DFT results

AlGaN2 (0001) contacted by Pt3Si / DFT-r2SCAN / areal energy density of the interface 1.14 J m-2
cubic SrF2 (111) deposited on ML SnS2 / r2SCAN+rVV10 (remark: this method missed its lab check) / static dielectric constant ε⊥ of the film perpendicular to its plane 6.39
Pt in place of Er at the interface of Er3Si5(0001) on Si(111), 1.3×10¹⁴ per cm² / DFT-HSE06 (remark: another sort of site lies lower; an idealized interface; the same calculation in r2SCAN failed its lab check) / total energy with the impurity replacing Er in the first atomic layer of Er3Si5 minus that with it at the main interface site 0.00 eV / energy of an interstitial at the interface relative to the main interface site -2.25 eV / E(Er site, bulk Er3Si5) − E(main interface site) -0.16 eV
c-BN (110) contacted by Ti3AlC2 / r2SCAN with HSE06 band edges (remark: this method failed its lab check) / Schottky barrier height for electrons 3.17 eV / Schottky barrier height for holes 2.62 eV